* fluorinated monoclinic HfO2(-111), with 18.3 F per nm², O atom (bonded to Ru, and to Hf of the surface) of intact adsorbed RuO4, coverage 0.76 per nm²: r²SCAN on r²SCAN+rVV10 geometries (remark: the surface is metastable, as it has a lower form; a bond of the surface opens) atoms-in-molecules (AIM) charge on O in the ground state -0.74 e
* amorphous phase of In-Ga-Zn-O with 2:1:2 cation stoichiometry, In atom (bonded to 6 O; to 5 O without the defect; 3.41 Å from the defect) at interstitial H (charge +1; as a hydroxyl; nearest metals Ga at 2.3 Å, Ga at 2.5 Å, Zn at 2.7 Å, Ga at 3.3 Å and In at 3.3 Å): HSE06 on r²SCAN geometries (remark: such values missed their lab check, which had only other elements; a learned potential made the glass; includes a lasting rearrangement of the glass) ¹¹⁵In quadrupolar coupling constant C_Q -255 MHz
* karelianite (vanadium sesquioxide): r²SCAN+rVV10//rev-vdW-DF2 (remark: not checked against measurements; open d shells are described poorly without a U; a lower electronic state may exist) ΔE_f -2.68 eV atom⁻¹ [expt.: formation enthalpy -1218.8 kJ/mol (corundum, 298.15 K, combustion calorimetry)]
* low-density a-InGaZnO₄ (ρ = 5.24 g/cm³), Zn atom (neighbours O at 1.97, 1.98, 2.11 and 2.31 Å; H at 1.74 Å; nearest metal Ga at 2.78 Å; 1.74 Å from the defect) at an O vacancy holding one H (charge +1; as H on metal; the missing O was bonded to 1 In and 2 Zn; nearest metals Zn at 1.8 Å, In at 2.2 Å, Zn at 2.9 Å, Ga at 3.1 Å and Ga at 3.2 Å): LAK on r²SCAN geometries (remark: such values missed their lab check; a learned potential made the glass) ⁶⁷Zn quadrupole coupling C_Q (eQV_zz/h) 20.5 MHz, electric-field-gradient (EFG) asymmetry η 0.39
* CoAl/AlN/CoAl stack in short circuit ((0001)-oriented wurtzite film, Co-terminated (001) electrodes), 8 cation planes thick, CsCl-type CoAl strained to fit the film, abrupt single-domain model, at the interface that the polarization points toward: r²SCAN+rVV10 (remark: not checked against measurements) areal density of N(film)–Co(electrode) contacts 5.1 per nm², d_min(N_film–Co_electrode) 2.32 angstrom, avg. contact length, film N to electrode Co 2.32 angstrom, areal density of Al(film)–Co(electrode) contacts 34.3 per nm², d_min(Al_film–Co_electrode) 2.35 angstrom, avg. contact length, film Al to electrode Co 2.51 angstrom
* cubic silicon carbide (F4̄3m), brittle cleavage parallel to the (111) crystallographic plane, cut between atomic planes 1.89 Å apart, with Si outermost on one side and C on the other: DFT (r2SCAN) (remark: may depend on the slab's thickness) maximum local magnetic moment at large rigid separation 0.45 μB
* the third transition state in the aqueous cleavage of the In-O bond of In(OH)2(H2O)-OIn(OH)2(H2O) (a cluster model of In2O3) by NH2OH (by its O), 3 further explicit waters, etchant at 1 mol/L, a path on which the metal first binds the new group; at this point: In-O breaks: ωB97M-V/SMD//B3LYP-D4 Wiberg bond index of the In–O bond to the leaving group 0.07, IAO atomic charge at the In centre 1.56 e, leaving-oxygen IAO charge -0.92 e
* Al5W (P6322), interstitial Cl: PBEsol + defect scattering theory (remark: not checked against measurements; only the initial slope, as a whole at.% may add far less) Tr(Δρ_0)/(3c) (c → 0) 20.9 μΩ cm per at.%
* 5-layer stack of WS2 in AbA CaC BcB AbA BaB stacking, sites lettered from the bottom, anions in capitals: rev-vdW-DF2 (remark: not checked against measurements) VBM relative to the vacuum level above -5.271 eV, E_CBM − E_vac (top side) -4.243 eV
* tetragonal (P42/nmc) ZrO2 with Fe on 12.5% of the cation sites and compensating vacancies on 3.12% of the O sites, stress-free, one quasi-random Zr28Fe4O62 cell: DFT-PBEsol (remark: the same calculation in r2SCAN+rVV10 missed its lab check; the tetragonal cell is distorted, and is tetragonal only on average) relative energy with respect to the ferroelectric Pca2_1 phase -28.8 meV per formula unit
* dissociative ionization of gaseous ZrOF into ZrF + O⁺ + 2 e⁻ by electron impact: ωB97M-V//ωB97X-D3(BJ) (remark: not checked against measurements; a ground state's spin is unsure) E_th (thermochemical, 0 K) 21.31 eV
* 180° domain wall on the (101̄0) plane in wurtzite Al₀.₅₈₃Y₀.₄₁₇N, the zigzag inversion boundary IDB*, one random arrangement of 216 sites: r²SCAN+rVV10 (remark: not checked against measurements; the walls aren't all flat) domain wall energy density 98 mJ/m², average Peierls-type barrier for one-step motion of a flat domain wall 251 mJ/m²
* gas-phase dissociation HfCl3(Me-amd) → HfCl3 + Me-amd, Me-amd: N,N'-dimethylacetamidinato: PBE0-D3(BJ)//ωB97X-D3(BJ) (remark: not checked against measurements) energy required to break the bond at T = 0 K 5.05 eV
* gas-phase dissociative ionization e⁻ + PCl2(NHtBu) → PCl(NHtBu) + Cl⁺ + 2 e⁻: r²SCAN-D4//ωB97X-D3(BJ) (remark: not checked against measurements) E_th (thermochemical, 0 K) 16.45 eV
* an O vacancy near the interface of amorphous HfO2 on amorphous In3GaZn2O8, 0.0 Å into the amorphous HfO2 from interface 2, total charge 0, reaction: the O vacancy + H2 → 2 H on its cations: DFT (r2SCAN) (remark: one path at one site in one model; may include a change elsewhere in the stack; an end point may not be fully relaxed; only H's modes are counted; not checked against measurements) change in forward barrier height due to zero-point energy, for hydrogen -0.114 eV, forward-barrier shift from zero-point motion with deuterium -0.081 eV, ΔZPE of the reverse barrier with hydrogen -0.058 eV, ZPVE correction to the reverse reaction barrier with D -0.041 eV, reaction-energy shift from zero-point motion for ¹H -0.056 eV, change in reaction energy due to zero-point energy, deuterated -0.040 eV
* H-covered 4H-SiC(11-20), neutral P atom on Si's site, 1.07 nm² cell: r²SCAN+rVV10 (remark: this method missed its lab check) segregation energy from the fifth atomic layer to the top atomic layer (negative if favourable) -0.18 eV, segregation energy from the fifth atomic layer to the second atomic layer (negative if favourable) -0.06 eV, fifth-to-third atomic layer segregation energy ΔE_seg (negative when energetically favored) 0.02 eV, segregation energy from the fifth atomic layer to the fourth atomic layer (negative if favourable) -0.01 eV, segregation energy from the fifth atomic layer to the top atomic layer, with that site's H gone to the gas as ½ H2 (negative if favourable) -1.63 eV
* gas-phase ion-pair formation e⁻ + BF3(NHMe2) → BF3⁻ + HNMe2⁺ + e⁻: CCSD(T)//ωB97X-D3(BJ) (remark: not checked against measurements) E_th (thermochemical, 0 K) 10.16 eV
* adsorbate-free hexagonal La₂O₃(0001), surface O atom (bonded to 6 La; 1.9 Å below the adsorbate-free surface's top heavy atom) beside the adsorbed product of the step Hf(NMe2)4 → Hf(NMe2)3* + NMe2*, coverage 0.83 per nm²: PBEsol ΔSCF on r²SCAN+rVV10 geometries (remark: its lab check passed, but had no case like this; the product may have lower forms; a little less sure, as it converged slowly) O 1s core-level binding energy (CLBE, from the surface's pre-adsorption vacuum level, aligned to one measured peak) 533.17 eV
* H-covered Ru(0001) (θ = 1 ML, fcc sites), C atom (in C4H9O; bonded to 2 H and 2 C; one of 2 alike) of reacted butanal (turned into C4H9O (with H from the slab, on Ru)), coverage 0.99 per nm²: r²SCAN ΔSCF on r²SCAN+rVV10 geometries (remark: its lab check passed, but had no case like this; other products may be lower; the hole is probably overscreened in this small cell) BE(C 1s) relative to the Fermi edge with single-line experimental calibration 284.63 eV
* aluminum nitride, Co substitutional on Al: DFT (r2SCAN) (remark: this charge state isn't settled) net atomic charge of Co from Bader analysis, defect charge state +1 1.48 e
* N in place of one Rh atom 0.2 Å below the Al/Rh-terminated RhAl(110) surface, N relaxes off the site: rev-vdW-DF2 (remark: this method missed its lab check on pure metals; metastable, as the impurity lies lower away from the site) N-on-Rh defect formation energy E_f (chemical potentials: gas-phase NH₃ − 3/2 H₂ for N, elemental solid for Rh) 2.88 eV, segregation energy E_seg with respect to the same type of site at a depth of 4.3 Å (negative if this site is favoured) -1.06 eV
* the aqueous equilibrium [Zn(C2H6O7P2)(H2O)4] ⇌ [Zn(C2H5O7P2)(H2O)4]⁻ + H⁺, ligand, in any protonation state: 1-hydroxyethane-1,1-diphosphonate: ωB97M-V/SMD//B3LYP-D4 with no outer waters and a literature proton hydration energy (remark: this method missed its lab check; the method's mean absolute error on like measurements is 4.1 log units) −log₁₀ K_a (T = 25 °C) 2.7, ΔG°_rxn(25 °C) 15.4 kJ/mol
* monocation [W(OH)₃(H₂O)₃]⁺ in water solution, distorted octahedral, triplet: B3LYP-D4/C-PCM with no outer waters highest normal-mode frequency (harmonic) 3814 1/cm
* breaking of the Mo-O bond in a cluster model of MoO₃, MoO₂(OH)-OMoO₂OH, by HF with H₃O⁺ participation in the aqueous phase, 3 further explicit waters, etchant at 1 mol/L, its parts already together, a path on which the metal first binds the new group: PBE0-D3(BJ)/SMD//B3LYP-D4 (remark: this method missed its lab check; rough, as its top isn't a saddle; B3LYP-D4 and ωB97M-V disagree, so the saddle may be misplaced; the metal has fewer neighbors than in many solids, so may react far more easily than its film; the metal may hold too few waters; ωB97M-V's barriers on metals are below measured ones; forms with a further bridge, which can be much lower, were left out) free energy of activation ΔG_act (25 °C, max. rise from reactants or any prior minimum) 34.3 kJ/mol, log10 k (Eyring, per bond, k in s⁻¹, 25 °C, 1 M preassociated etchant) 6.8